(2×1) phase of Cl-covered Ge(001), reaction SiH2(g) + Cl* → SiH2Cl* (insertion in a surface bond) at a surface Sn atom next to Ge, 2.56 nm² cell by r2SCAN+rVV10 => Si-Sn distance at the transition state (a bond that the reaction forms) 2.59 Å, Si-Cl distance at the transition state (a bond that the reaction forms) 2.98 Å, Sn-Cl distance at the transition state (a bond that the reaction breaks) 3.00 Å, lower bound on the transition state's imaginary frequency 27 cm-1